First-principles data

Crystal; Symmetry; measured; Functional; Incompressibility [GPa]
Al2RhNi; R3m; -; GGA-PBEsol; 152
Ni5SiAs; P4/mmm; -; HSE; 203
SrPdP; P63/mmc; -; PET-OMAD-S (machine-learned potential); 77
Sr3Sc2O5Se; P4/mmm; -; MACE-MPA-0 (machine-learned potential); 90
SrRaSe2; R-3m; -; PET-MAD-S 1.6 (machine-learned potential); 38
NiPtTe4; C2/m; -; rVV10; 53
InCa2IO6; R3; -; SevenNet-0 (machine-learned potential); 61
ZnSb2S; R3m; -; rVV10; 33
BaMgSe2; P63/mmc; -; SG4; 49
InAl3AsSb3; Cm; -; PET-OMat-S (machine-learned potential); 49
InPt2Sc; P6_3/mmc; -; PET-OMat-S (machine-learned potential); 134
ordered Mg0.2Cd0.8S; I-4m2; -; PET-OMAD-S (machine-learned potential); 59
MoTiGe; Pmmn; -; PET-OMAD-S (machine-learned potential); 166
RhLaGe; P4/nmm; -; PET-OMat-S (machine-learned potential); 67
Y3Sb2Te; P-3m1; -; GGA-PBEsol; 65
Mo3TaTi2; Cmmm; -; EAM (force field); 193
Al7Ir; Cmmm; -; r²SCAN; 129
LiMgHgSb; F-43m; -; PET-OMat-S (machine-learned potential); 42
ordered Sn0.25Ge0.125Si0.625; Pmm2; -; GFN1-xTB (tight binding); 80
Bi2In2Se5; P-3m1; -; BEEF-vdW; 19
RbCl; R3m; RbCl (NaCl structure, Fm-3m): bulk modulus 15.6 GPa (298 K, adiabatic); PET-OMAD-S (machine-learned potential); 16
NaLiMgS2; P3m1; -; GGA-PBEsol; 38
TiSiC2; R3m; -; PET-OMat-S (machine-learned potential); 172
In5N2PSb2; Imm2; -; GGA-PBEsol; 57
Ga3PdSr2; P-6m2; -; SevenNet-0 (machine-learned potential); 38
Ag2Au4Y; I4/mmm; -; PET-MAD-S 1.6 (machine-learned potential); 109
Ta3Cr2; R-3m; -; GGA-PBEsol; 227
PtNiCo2Zr8; P422; -; PET-OMat-S (machine-learned potential); 116
Zn3Ru2La; P6/mmm; -; GGA-PBEsol; 127
Ti2MgCaO6; R3; -; GGA-PBEsol; 155
Y3CdN; Pm-3m; -; HSE; 87
Bi4AuIn3; I-42m; -; HSE; 39